Calculated properties

r2SCAN+rVV10 shifted to the HSE06 gap run on Sr₂P₂Se₆ (R3̄) finished: ordinary index no at 589 nm (E ⊥ c) = 2.72, real part of the refractive index for E ∥ c at 589 nm = 2.34